Simulation summary

[DFT-LDA] chalcopyrite zinc germanium diarsenide, (110) plane strained biaxially by +3.6%: energy relative to the unstrained cell = 25.60 meV/atom, mean in-plane stress, positive in tension = 5.051 GPa
[r2SCAN meta-GGA] B4N3P in Pm: density = 3.292 g/cm³, mean distance to the nearest neighbour = 1.628 Å, lattice constant a = 4.540 Å, lattice constant b = 2.715 Å, lattice constant c = 4.757 Å, β of the conventional cell = 90.15 °